## B-doped silica glass with B/Si = 4/15 (simulated as Si30B8O72), reaction Si-O + HCl → Si-Cl + H-O of one molecule with one Si-O bond, at the TS for cleavage of one typical Si–O bond (length 1.62 Å, Si–O–Si angle 130°, Si center bound to 4 O, departing O to 2 Si)
r2SCAN+rVV10 results
remark: the glass is a bond-switching model; the highest of 2 saddles
distance from the attacked Si to the leaving O: 2.28 Å
distance from the attacked Si to the molecule's Cl: 2.14 Å
distance from the molecule's Cl to the transferred H: 2.50 Å
distance from the leaving O to the transferred H: 0.98 Å

## amorphous CaMgSi2O6, reaction Si-O + NH3 → Si-NH2 + H-O of one molecule with one Si-O bond, at one 1.68 Å bond picked as typical, with the attacked Si bonded to 4 O, and the leaving O to 2 Si and 1 Mg at angles of 96° and 126° to the bond, at the transition state
r2SCAN+rVV10 results
remark: a learned potential made the glass; other bonds change too
distance from the attacked Si to the leaving O: 2.88 Å
distance from the attacked Si to the molecule's N: 1.76 Å
distance from the molecule's N to the transferred H: 1.29 Å
distance from the leaving O to the transferred H: 1.17 Å

## glassy La2Si2O7, reaction Si-O + NH3 → Si-NH2 + H-O of one molecule with one Si-O bond, at one 1.63 Å bond picked for a low transition state, with the attacked Si bonded to 4 O, and the leaving O to 1 Si and 2 La at angles of 100° and 130° to the bond, with the molecule beside it, before it reacts
r2SCAN+rVV10 results
remark: a learned potential made the glass; other bonds change too
distance from the attacked Si to the leaving O: 1.65 Å
distance from the attacked Si to the molecule's N: 3.39 Å
distance from the molecule's N to the transferred H: 1.02 Å
distance from the leaving O to the transferred H: 2.21 Å

## amorphous TiSi2O6, reaction Si-O + NH3 → Si-NH2 + H-O of one molecule with one Si-O bond, at one 1.61 Å bond picked for a low product, with the attacked Si bonded to 4 O, and the leaving O to 1 Si and 1 Ti at an angle of 159° to the bond, in the product
r2SCAN+rVV10 results
remark: a learned potential made the glass; other bonds change too
distance from the attacked Si to the leaving O: 3.39 Å
distance from the attacked Si to the molecule's N: 1.74 Å
distance from the molecule's N to the transferred H: 2.52 Å
distance from the leaving O to the transferred H: 0.98 Å